Simulation summary

crystal, symmetry, functional, result
AgCuAuI2Br2, Ama2, r2SCAN meta-GGA, calculated VBM–CBM gap 0.00 eV
Li3MoO3H3, R3, r2SCAN meta-GGA, volume 9.9 Å³/atom